Calculated properties

Q: What does PBEsol (partly with r²SCAN force constants) + T-matrix and Boltzmann transport give for interstitial P in 3C-SiC in F-43m (charge +1, no free-carrier scattering, 1e20 defects/cm³) (remark: the same calculation in r2SCAN missed its lab check on dopants that give free carriers; the defect's scattering is probably a little low; may not be converged in the phonon mesh; from a small supercell, whose images affect the defect strongly)?
A: The phonon thermal conductivity at 300 K with mean free paths limited to 20 nm by boundary scattering is 25.3 W/m-K, the phonon thermal conductivity at 300 K with mean free paths limited to 100 nm by boundary scattering is 48.5 W/m-K and the phonon thermal conductivity at 300 K with mean free paths limited to 1000 nm by boundary scattering is 77.5 W/m-K.

Q: What does HSE06 (partly with r²SCAN force constants) + T-matrix and Boltzmann transport give for N_O in rhombohedral indium gallium zinc oxide (ZnInGaO₄) in R3m (1×10²⁰ cm⁻³ neutral defects on Ga3Zn1-coordinated oxygen sites of the ordered structure, 1 unpaired spin each) (remark: the same calculation in r2SCAN missed its lab check; leaves out scattering by the defect's spin or reorientation; the real, disordered material conducts heat much less well)?
A: The lattice thermal conductivity along the c axis at 300 K is 17.6 W/m-K.